Within DFT-PBE, a neutral N monovacancy (next to 6 Zr) in HfZrN2 (P-3m1, #164) (36-atom cell, chemical potentials of the pure elements) (remark: doubtful: it includes the strain energy of another functional's geometry) is found to have a formation enthalpy of 3.2 eV.